{"compound": "Y2TaAsO8", "space_group": "Cm", "method": "PBE", "conduction-band effective mass [mₑ]": 1.46}
{"compound": "Hf3SSe5", "space_group": "R3", "system": "-0.5% isotropic strain within the (0001) plane", "method": "rev-vdW-DF2", "conduction-band effective mass [mₑ]": 0.42}
{"compound": "MgZn2O3", "space_group": "P3m1", "system": "ε_[1-100] = -3%, uniaxial", "method": "PBEsol", "conduction-band effective mass [mₑ]": 0.22}
{"compound": "ScPb2TaO6", "space_group": "Pmm2", "method": "PBEsol", "conduction-band effective mass [mₑ]": 0.32}
{"compound": "B2NP", "space_group": "P-4m2", "method": "r2SCAN+SOC", "conduction-band effective mass [mₑ]": 0.28}
{"compound": "Ag2TeO3", "space_group": "C2/m", "method": "PBEsol", "conduction-band effective mass [mₑ]": 1.02}
{"compound": "TlCdI3", "space_group": "Cmcm", "method": "LDA", "conduction-band effective mass [mₑ]": 0.90}
{"compound": "Ga3AlP4", "space_group": "Pmm2", "method": "PBEsol", "remark": "doubtful", "conduction-band effective mass [mₑ]": 0.31}
{"compound": "cubic diamond (C)", "system": "at 6 GPa", "experiment": "C (diamond, Fd-3m) at ambient pressure: electron mass 0.386 m_e (single crystal, conductivity, time-resolved cyclotron resonance)", "method": "LDA", "conduction-band effective mass [mₑ]": 0.40}
{"compound": "alpha-CsPbBr3", "system": "-0.75% isotropic strain within the (001) plane", "method": "PBE", "conduction-band effective mass [mₑ]": 0.22}
{"compound": "Sc2PbHfO6", "space_group": "Pmn2_1", "method": "RPBE", "conduction-band effective mass [mₑ]": 2.89}
{"compound": "alpha-NaAlO2", "space_group": "R-3m", "method": "PBE", "conduction-band effective mass [mₑ]": 0.38}
{"compound": "Ge2STe", "space_group": "Cm", "system": "ε_[100] = -2.4%, uniaxial", "method": "PBEsol", "remark": "doubtful: the gap is so narrow that the bands may be inverted", "conduction-band effective mass [mₑ]": 0.13}
{"compound": "zinc-blende AlAs", "system": "ε_[001] = +2.4%, uniaxial", "experiment": "unstrained AlAs (zincblende, F-43m): electron mass 0.35 m_e (300 K)", "method": "PBE", "conduction-band effective mass [mₑ]": 0.33}
{"compound": "21R-SiC", "space_group": "R3m", "system": "ε_[1-100] = +4.5%, uniaxial", "experiment": "unstrained SiC (α, P63mc): electron mass 0.6 m_e (averaged effective mass)", "method": "PBEsol", "conduction-band effective mass [mₑ]": 0.40}
{"compound": "InAlP2", "space_group": "P3m1", "method": "TASK", "conduction-band effective mass [mₑ]": 0.41}
{"compound": "CaCdZn2O4", "space_group": "Amm2", "system": "+1.5% isotropic strain within the (010) plane", "method": "vdW-DF-C09", "conduction-band effective mass [mₑ]": 0.20}
{"compound": "SnSiC2", "space_group": "P6_3mc", "system": "[1-100], [0001] shear strain component = +3%", "method": "PBE", "remark": "doubtful", "conduction-band effective mass [mₑ]": 0.32}
{"compound": "In2Al3PAs4", "space_group": "Cm", "method": "LDA", "conduction-band effective mass [mₑ]": 0.07}
{"compound": "Mg3CdZn2O6", "space_group": "Cm", "system": "+1% biaxial strain in the (001) plane", "method": "PBEsol", "conduction-band effective mass [mₑ]": 0.24}
{"compound": "Sn2HfTiO6", "space_group": "Fm-3m", "system": "at the lattice parameters of Pb2HfTiO6", "method": "PBE", "conduction-band effective mass [mₑ]": 0.25}
{"compound": "TaVO5", "space_group": "Pm", "system": "at 9 GPa", "method": "r²SCAN", "remark": "doubtful", "conduction-band effective mass [mₑ]": 1.54}
{"compound": "Pb2ZrTiO6", "space_group": "I4/m", "method": "PBEsol", "remark": "doubtful", "conduction-band effective mass [mₑ]": 0.79}
{"compound": "HgBr", "space_group": "I4/mmm", "system": "[100] axis strained by +1.6%, remaining dimensions unchanged", "method": "rev-vdW-DF2", "conduction-band effective mass [mₑ]": 0.32}
{"compound": "Sn3PO4F3", "space_group": "R3", "system": "+1% biaxial strain in the (0001) plane", "method": "PBE", "conduction-band effective mass [mₑ]": 0.86}
{"compound": "GaIn2P2As", "space_group": "P3m1", "method": "LDA", "conduction-band effective mass [mₑ]": 0.03}
{"compound": "LaScO3", "space_group": "P3m1", "method": "r2SCAN+rVV10", "conduction-band effective mass [mₑ]": 1.00}
{"compound": "InGaZnO4", "space_group": "R3m", "system": "ε_[0001] = -2.4%, uniaxial", "experiment": "unstrained InGaZnO4 (amorphous): electron mass 0.34 m_e", "method": "BLYP", "conduction-band effective mass [mₑ]": 0.17}
{"compound": "GaAlP2", "space_group": "R3m", "method": "PBEsol", "remark": "doubtful: the k-points may have missed a band edge, or a crossing of bands", "conduction-band effective mass [mₑ]": 0.32}
{"compound": "GdYO3", "space_group": "P3m1", "method": "PBEsol", "remark": "doubtful", "conduction-band effective mass [mₑ]": 7.83}
{"compound": "H2TiWO6", "space_group": "R3", "method": "PBEsol", "conduction-band effective mass [mₑ]": 0.73}
{"compound": "Pb3ZrTi2O9", "space_group": "Pmm2", "system": "+1% isotropic strain within the (001) plane", "method": "r²SCAN", "remark": "doubtful", "conduction-band effective mass [mₑ]": 1.21}